Calculated properties

Crystal & Case & Method & Remark & Result \\
\hline
baddeleyite-type HfO2 & Sc at the Hf position neighboring H in an interstitial position, charge -1, spin 1/2, about C1 symmetry, nucleus: O with 4 Hf at 2.11 to 2.28 Å, 2.19 Å from the atom with the most spin & r2SCAN on HSE06 geometries & this charge is never the stable one; in a test radical the isotropic part was over 25% off the all-electron value & a_iso(¹⁷O) -14.7 MHz; A_dip(¹⁷O) (A∥ = A_iso + 2A_dip) -7.61 MHz \\
corundum (Al2O3) & Ga at the Al position neighboring Mg at the Al position, charge +2, spin 3/2, about C1 symmetry, nucleus: O with 4 Al at 1.87 to 2.02 Å, 4.59 Å from the atom with the most spin & DD-PBE0 on HSE06 geometries & - & a_iso(¹⁷O) -6.86 MHz; A_dip(¹⁷O) (A∥ = A_iso + 2A_dip) -6.52 MHz; C_Q(¹⁷O) -0.99 MHz; Voronoi atomic spin population ρ 0.108 electrons \\